Calculated properties

1. In2Ga5As5Sb2 (space group R3m, #160), P = 4 GPa: HSE06 theoretical minimum direct energy gap 0.445 eV
2. Sb4Ta2O11 (space group P-1, #2): HSE06 theoretical minimum direct energy gap 3.774 eV
3. MnCo2B4 (space group Immm, #71), up-up-down-down spin configuration: LDA largest on-site spin moment 1.250 Bohr magnetons, E − E(FM start) 4.513 meV per Mn atom
4. C6H14N2Te10 (space group P-1, #2), ε = -2.4% along [100], all other strain components zero: rVV10 electron effective mass m* 0.43 m0
5. ordered Sn0.5Ge0.5AlP2 (space group Amm2, #38), Amm2 atomic arrangement with 100% mixed pairs: HSE06 D(E) averaged from about 0.4 eV below to about 0.4 eV above EF 0.144 states/eV per atom
6. Li2UO4 (space group I4/mmm): r2SCAN hole effective mass (harmonic mean over directions) 3.327 m0
7. ScSn2TaO6 (space group Fm-3m, #225): BEEF-vdW hole effective mass (harmonic mean over directions) 0.436 m0
8. MnB (space group I41/amd, #141): r2SCAN net spin moment 1.09 Bohr magnetons per atom [observed: MnB (Pnma): saturation moment per atom 0.96 μB (extrapolated to 0 K)]
9. ordered Rb0.5Na2.5As (space group Immm, #71): MACE-MPA-0 (machine-learned potential) modulus of rigidity (Hill average) 7.79 GPa, aggregate Young's modulus Y (VRH) 20.23 GPa, Poisson's ratio (Voigt–Reuss–Hill average) 0.299, isotropic aggregate VP 3.478 km/s, polycrystalline transverse sound velocity 1.863 km/s, θD from elastic constants 194.3 K
10. Nb3Se2Te4 (space group P-6m2, #187): LDA D(E) averaged from about 0.2 eV below to about 0.2 eV above EF 1.095 states/eV per atom
11. IrNiZn6 (space group Pmm2, #25): PBEsol B0 147 GPa
12. VMoN2 (space group P-6m2): r²SCAN+D3(BJ) D(E) averaged from about 0.2 eV below to about 0.2 eV above EF 0.460 states/eV per atom, average Fermi velocity 4.388 10⁵ m/s
13. CoPtPd2Si5 (space group P3m1, #156), -3% strain applied along the [0001] axis: HSEsol+SOC theoretical band gap 0.00 eV
14. Mn6NO (space group R-3, #148): PBEsol (remark: not the ground state; doubtful) mean atomic volume 9.4 Å3/atom
15. C10H15N3S8 (space group P1, #1): HSE06+D3 (remark: doubtful) electron effective mass m* 2.89 m0
16. Rb2CaMgSb2 (space group P-4m2), -1% uniaxial strain along [001]: HSE06 mean atomic volume 37.3 Å3/atom
17. CSe2 (space group Pa-3, #205): LAK (remark: doubtful: it includes the strain energy of another functional's geometry) formation energy 0.63 eV per atom
18. InSiP (space group R3m, #160): r2SCAN stiffness matrix element C13 36.14 GPa, stiffness matrix element C33 166.6 GPa, stiffness matrix element C44 35.24 GPa, Poisson's ratio (Voigt–Reuss–Hill average) 0.260, hardness (Vickers, empirical estimate) 6.412 GPa, isotropic aggregate VP 5.678 km/s
19. ScTaO4 (space group P21, #4), sheared by +1.5% between the [100] and [010] axes: HSE06 theoretical band gap 4.67 eV
20. ZrScC4 (space group P6/mmm): PET-OMAD-S (machine-learned potential) (remark: doubtful: it relaxed to a cell whose proportions differ from the given one's by over 8%; without LO-TO splitting) ω_max(Γ) 544 1/cm
21. LuAgO2 (space group P63/mmc): HSE06 theoretical minimum direct energy gap 4.005 eV, modulus of rigidity (Hill average) 34.85 GPa, aggregate Young's modulus Y (VRH) 95.26 GPa, stiffness matrix element C11 189.7 GPa, stiffness matrix element C12 61.76 GPa, stiffness matrix element C13 77.17 GPa
22. Mg2AgH5 (space group Cmcm, #63): HSE06 calculated density 3.062 g/cm3, average distance from each atom to its closest neighbor 1.859 angstrom, a-axis lattice constant 3.534 angstrom, b-axis lattice constant 10.03 angstrom, c-axis length 9.882 angstrom, average distance from the H site to its first coordination shell 1.940 angstrom
23. C4Br4S3 (space group P-1, #2): r²SCAN+D3(BJ) modulus of rigidity (Hill average) 4.93 GPa, aggregate Young's modulus Y (VRH) 12.83 GPa, Poisson's ratio (Voigt–Reuss–Hill average) 0.301
24. Mg5CuIn (space group P4/mmm, #123): HSE06 D(E) averaged from about 0.2 eV below to about 0.2 eV above EF 0.270 states/eV per atom
25. ordered Zn0.5Cd0.5Te (space group P-4m2, #115): HSE06 theoretical minimum direct energy gap 1.875 eV
26. TiGeSe (space group P4/nmm): LDA formation energy -0.90 eV per atom
27. L12 NbCo3, -0.8% strain applied along the [001] axis: WC D(E) averaged from about 0.2 eV below to about 0.2 eV above EF 0.979 states/eV per atom, average Fermi velocity 2.626 10⁵ m/s
28. SiSe2 (space group Ibam, #72): LDA median photon energy hν for optical transitions 5.976 eV
29. C3H12AlN (space group R3m, #160): r2SCAN (remark: doubtful) hole effective mass (harmonic mean over directions) 3.638 m0
30. CH3F2NOS (space group P-1, #2): optB88-vdW (remark: doubtful) hole effective mass (harmonic mean over directions) 7.033 m0
31. Cs2LiNF6 (space group Fm-3m, #225), P = 9 GPa: PBEsol lowest zone-centre optic mode frequency (negative when imaginary) -307.9 1/cm
32. GeSSe (space group P63mc, #186): SCAN+rVV10 formation energy -0.20 eV per atom